When one Au atom on free-standing pristine monolayer 1H-WSe2, at 6% biaxial tension is calculated with RPBE on r2SCAN+rVV10 geometries (remark: not checked against measurements), the through-sheet diffusion barrier from where the atom lands is 1.97 eV.
When vanadium on the Zn site in zinc oxide (ZnO) (charge state +3, free-carrier scattering neglected, defect concentration 1 × 10²⁰ cm⁻³, T = 300 K, RTA) is calculated with PBEsol (partly with r2SCAN force constants) + T-matrix and Boltzmann transport (remark: the same calculation in r2SCAN missed its lab check on dopants that give free carriers; the defect's scattering is probably a little low), the cut-off frequency below which phonon modes account for 50% of the lattice heat conduction is 1.5 THz and the cutoff phonon mean free path for 50% accumulation of κ_lat is 160 nm.
When CH3CH(CH2)CH3 on Al/Co-terminated CoAl(110) is calculated with rev-vdW-DF2, the Bader charge on the adsorbate (net) is -0.59 e, the adsorption-induced work function shift Δφ for a surface area of 0.91 nm² per adsorbate is -0.65 eV and the highest harmonic vibrational frequency of the adsorbate is 3007 cm-1.
We ran rev-vdW-DF2 on SiI adsorbed on the Si-terminated Mo3Si(110) surface (remark: this method missed its lab check) and found that its formation energy (gas-phase references: SiH4, HI, H2) is -1.60 eV.
When an O atom (bonded to 1 In and 3 Zn; 3.35 Å from the defect) at an O vacancy (charge 0; the missing O was bonded to 3 In; nearest metals In at 1.7 Å, In at 1.9 Å, In at 2.0 Å, Zn at 3.1 Å and Zn at 3.4 Å) in reduced-density amorphous InGaZnO4 (ρ = 4.75 g cm⁻³) is calculated with r²SCAN (remark: such values missed their lab check; a learned potential made the glass), the oxygen-17 quadrupolar coupling C_Q is -1.23 MHz and the EFG asymmetry parameter η is 0.60.
We ran ωB97M-V//ωB97X-D3(BJ) on the gas-phase dissociation TaO(OMe)⁺ → TaO + OCH3⁺ (rearranged) (remark: not checked against measurements) and found that its E_diss at 0 K is 4.36 eV.
We ran DD-PBE0 on interstitial O in amorphous In-Zn-O with an In/Zn atomic ratio of 1/1 (at a site where it rests at charge 0 as a peroxide ion, with O bonded to Zn at 2.08 Å, In at 2.18 Å, and O bonded to Zn at 1.96 Å, In at 2.19 Å, Zn at 2.36 Å, Fermi level at the conduction band minimum, against ½O2) (remark: a learned potential made the glass; not checked against measurements, and a related check on crystals missed; a single hole may be bound too weakly; one site in one model) and found that its defect formation energy E^f[X^q] for q = -1 is 0.51 eV.
When an F atom (bonded to 2 Al of the surface) of reacted SnF4 (split into F3HOSn (with OH from the slab, on O) and F (on Al)) on hydroxyl-covered (0001) face of alpha-Al2O3 bearing 15.3 bridged OH groups per square nanometre (adsorbate coverage of 0.73 per nm²) is calculated with HSE06 ΔSCF on r2SCAN+rVV10 geometries (remark: its lab check passed, but had no case like this; other products may be lower), the F 1s binding energy (referenced to the vacuum level of the adsorbate-free surface, calibrated to one measured line) is 689.33 eV.
When the band of the bend of OH bonded to two Hf (the 3rd highest in wavenumber of 5 such; one mode per cell) at the reacting site after the step O-H* + HfI4 → O-HfI3* + HI on hydroxylated (-111) surface of monoclinic HfO2 with 2.3 terminal OH/nm² and 2.3 bridging OH/nm² (supercell cross-section 1.3 nm²) is calculated with GGA-PBEsol (remark: not checked against measurements; the product may have lower forms), the infrared intensity I⊥ (per cell, field perpendicular to the surface plane) is 4.3 km/mol.
We ran LAK on r2SCAN geometries on an O atom (neighbours Ga at 1.81 Å (which has 4 O), Ga at 1.82 Å (4 O); 2.23 Å from the defect) at an O vacancy (charge +1; the missing O was bonded to 3 Ga; nearest metals Ga at 1.8 Å, Ga at 1.9 Å, Ga at 2.9 Å, Zn at 3.7 Å and Ga at 3.7 Å) in a-GaZnO (Ga:Zn = 5:1) (remark: a learned potential made the glass; this form is never the stable one in HSE06) and found that its local s spin magnetization inside the PAW sphere is 0.014 electrons and its p-orbital spin population in the atom's PAW sphere is 0.045 electrons.
When Mn on the Y site in YAl3N4 (space group Cm) (ordered alloy) is calculated with r²SCAN, the dNN(Mn–N) at q = +2 is 1.77 angstrom, the Mn displacement from the ideal lattice site, charge state +2 is 0.02 angstrom, the dNN(Mn–N) at q = +1 is 1.85 angstrom, the Mn displacement from the ideal lattice site, charge state +1 is 0.02 angstrom, the dNN(Mn–N) at q = 0 is 1.89 angstrom and the Mn displacement from the ideal lattice site, charge state 0 is 0.04 angstrom.
When an isolated 0.42 nm thick (111) slab of ruthenium monosilicide (RuSi) (space group Pm-3m) (thickness 5 atomic layers, two Si-terminated surfaces, T = 300 K, I ∥ [1-21]) is calculated with r²SCAN (remark: not checked against measurements), the ballistic Landauer conductance per width is 4.87 G₀/nm, the G_ballistic/A is 0.897 ×10¹⁵ S/m², the ballistic conductance per unit area relative to bulk is 2.07 and the bulk-normalized conductivity (CRTA, same τ as bulk) is 1.26.
When an O atom (neighbours Ga at 1.83 Å (which has 4 O), In at 2.18 Å (5 O), In at 2.21 Å (5 O); 2.43 Å from the defect) at interstitial H (charge -1; as H on metal; nearest metals Ga at 1.6 Å, In at 2.5 Å, In at 2.7 Å, Ga at 3.2 Å and Ga at 3.3 Å) in amorphous In-Ga-Zn oxide (In:Ga:Zn = 3:2:1) is calculated with r²SCAN (remark: such values missed their lab check; a learned potential made the glass; usually not the lowest form at this charge; includes a lasting rearrangement of the glass), the oxygen-17 quadrupolar coupling C_Q is 6.87 MHz and the EFG asymmetry parameter η is 0.29.
When the aqueous cleavage of the Si-N bond of Si(OH)-NH at a corner of the cage Si4(NH)6, whose other corners bear H (a cluster model of silicon nitride) by water (helped by H3PO4) (3 further explicit waters, etchant at 1 mol/L, associative path) is calculated with B3LYP-D4/C-PCM (remark: this method missed its lab check; ωB97M-V's Si-N barriers are far below those from measured etch rates), the free energy rise between the two structures that determine the ωB97M-V barrier (25 °C) is 53.6 kJ mol⁻¹.
When the reaction SiHCl(g) → SiHCl* (addition to dangling bonds; the Si atom bridges the two sites) at an atom of a step's edge and the lower terrace's nearest (bare C and bare Si) on H-covered 4H-SiC(0001) with bilayer steps, apart from the reacting sites (periodic surface cell, 2.62 nm²) is calculated with r2SCAN+rVV10, the ZPE(product) − ZPE(separated reactants) is 0.14 eV.
When the polar Pca2₁ phase of ZrO2 with 3.12 cat.% Mg and compensating vacancies on 1.56% of O sites (ε = 0% (biaxial), (111) film, Zr31MgO63 SQS supercell, uniform P reversal, spacer and polar layers trading places) is calculated with r²SCAN (remark: the same calculation in r2SCAN+rVV10 missed its lab check; real films switch at far lower fields), the forward intrinsic coercive field (maximum-slope estimate from the switching path) is 9.1 MV/cm and the intrinsic coercive field for backward switching, from the steepest slope of the energy path is 6.6 MV/cm.
When a surface Ru atom (bonded to 6 Al and 4 Ru, and to F of the adsorbate; level with the adsorbate-free surface's top heavy atom; one of 4 alike) beside reacted NF3 (split into N (on Al and Ru) and 3 × F (on Al and Ru)) on bare RuAl (110) substrate (adsorbate coverage of 1.00 per nm²) is calculated with r2SCAN+rVV10 (remark: other products may be lower), the minimum Ru–Al bond length is 2.46 angstrom, the longest Ru-Al bond distance is 2.79 angstrom, the min. Ru-Ru bond distance is 2.84 angstrom, the largest bonded Ru–Ru distance is 3.13 angstrom and the interatomic distance of the Ru-F bond (substrate to adsorbate) is 2.40 angstrom.
When the gas-phase reaction Ta2(CH3O)10 → 2 Ta(CH3O)5 is calculated with RPBE//PBE0-D3(BJ) (remark: not checked against measurements), the ΔHd at 298 K (dissociation) is 11.1 kJ mol⁻¹.
When defect complex of an oxygen vacancy and an added chlorine atom near the a-SiO2/a-InGaZnO4 heterointerface (model 2) (5.7 Å from interface 1 on the amorphous SiO2 side) is calculated with HSE (remark: one site in one model), the spin-only total magnetic moment of the supercell, charge state 0 is 1 Bohr magnetons, the nearest-neighbour distance of the Cl atom (Cl–Si), q = 0 is 2.014 angstrom, the IAO charge of the Cl atom, charge state 0 is -0.27 e and the highest Hirshfeld atomic spin density, on Si, q = 0 is 0.66 Bohr magnetons.
When Ni(tmeda)Cl2 adsorbed on Ni/Si-terminated NiSi(111) precovered with 2.6 H per nm² (1.54 nm² cell, tmeda: tetramethylethylenediamine) is calculated with RPBE//rev-vdW-DF2 (remark: the same calculation in rev-vdW-DF2 missed its lab check on clean surfaces; an adsorbed state may be short-lived; may be bound too weakly, as this method favours another spin), the adsorption energy E_ads (negative = bound) is -0.07 eV.
We ran ωB97M-V//ωB97X-D3(BJ) on the gas-phase dissociation TaCl4(OEt)⁺ → TaCl3(OEt) + Cl⁺ (remark: not checked against measurements) and found that its E_diss at 0 K is 7.09 eV.
When the gas-phase reaction Hf(iPr)(OMe)3 → Hf(OMe)3 + iPr is calculated with ωB97M(2)//PBE0-D3(BJ) (remark: not checked against measurements), the BDE at 298 K is 284.3 kJ mol⁻¹.
We ran RPBE on the asymmetric 33.6° grain boundary (-2 -13 5)/(-3 -3 2) (Σ33) in bcc W (remark: not checked against measurements) and found that its interfacial energy of the grain boundary is 2.4 J/m².
When an O atom (bonded to 3 In at 2.03 to 2.20 Å) in amorphous oxide with a metal composition of In:Ga:Zn = 4:1:1 (quenched sample no. 3, free of defects) is calculated with r2SCAN with semicore states (remark: such values missed their lab check; a learned potential made the glass), the oxygen-17 quadrupolar coupling C_Q is 4.83 MHz.
When interstitial H near the interface of amorphous HfO2 on amorphous Al2O3 (1.4 Å into the amorphous Al2O3 from interface 2, bonded to 1 O at charge +1, bonded to 2 Hf at charge -1) is calculated with HSE (remark: one site in one model; the H stays a proton, with its electrons on the stack's own atoms), the spin-only total magnetic moment of the supercell, charge state 0 is 1 Bohr magnetons, the nearest-neighbour distance of the H atom (H–O), q = 0 is 0.987 angstrom, the IAO charge of the H atom, charge state 0 is 0.38 e and the highest Hirshfeld atomic spin density, on Hf, q = 0 is 0.47 Bohr magnetons.
When an isolated pair of neutral Rh and Pt atoms (lowest electronic state found, relative to the separate atoms) is calculated with scalar-relativistic PBE0 (remark: not checked against measurements), the interaction energy ΔE_int at 0.4 Å is 7888.9 eV, the interaction energy ΔE_int at 0.45 Å is 5471.0 eV, the interaction energy ΔE_int at 0.5 Å is 3891.7 eV, the interaction energy ΔE_int at 0.6 Å is 2122.8 eV, the interaction energy ΔE_int at 0.7 Å is 1219.2 eV and the interaction energy ΔE_int at 0.8 Å is 709.0 eV.
We ran r2SCAN+rVV10 on Hf(NMe2)4 adsorbed on bare Ru(0001) (coverage 0.99 per nm², intact) and found that its Bader charge on the adsorbate (net, positive for electron loss) is 0.01 e and its change in work function on adsorption (ΔΦ) is -1.93 eV.
When an O atom (neighbours Ga at 1.78 Å (which has 4 O), Ga at 1.78 Å (4 O); 3.63 Å from the defect) at an O vacancy (charge 0; the missing O was bonded to 3 Ga; nearest metals Ga at 1.3 Å, Ga at 1.7 Å, Ga at 2.4 Å, Ga at 3.3 Å and Ga at 3.7 Å) in amorphous Ga2O3 is calculated with LAK ΔSCF on r2SCAN geometries (remark: not checked against measurements; a learned potential made the glass), the ΔBE(O 1s) relative to the O mean in the defect-free film is -0.89 eV.
We ran GGA-PBEsol on randomly distributed substitutional P on Si sites in cobalt monosilicide (CoSi) (space group P213) (Si-site fraction 6%, overall site fraction 3.1/100) and found that its root mean square deviation (RMSD) of atomic positions from the lattice sites is 0.03 angstrom and its largest principal strain against the perfect crystal at equal volume (in any cell, uncertain by up to 2 points) is 0.2 %.
When near-interface V_O, amorphous HfO2 on 1L WSe2 (within a-HfO2, 3.5 Å beyond interface 2, first shell of 4 Hf) is calculated with TASK (remark: one site in one model; shallow levels aren't counted; a lower structure may be missing), the lowest-energy charge state throughout the monolayer WSe2 gap is 2 e.
When an O atom (bonded to 3 In at 2.11 to 2.18 Å) in a-In2O3 (quenched sample no. 1, free of defects) is calculated with HSE06 on r2SCAN geometries (remark: such values missed their lab check; a learned potential made the glass), the oxygen-17 quadrupolar coupling C_Q is 4.73 MHz.
When H2 adsorbed on amorphous Si3N4 with 4.3 NH2 and 4.3 NH per nm², carrying the product of Ru(tmm)(CO)3 → Ru(tmm)(CO)2* + CO (simulation cell cross-section 1.16 nm²) is calculated with transition-state theory on r2SCAN+rVV10 (remark: not checked against measurements; one patch of a glass that a learned potential made; the slab has a lower form), the log10 of the rate coefficient for molecular desorption in s⁻¹ at 350 °C is 13.1 and the log10 of the rate coefficient for molecular desorption in s⁻¹ at 450 °C is 13.0.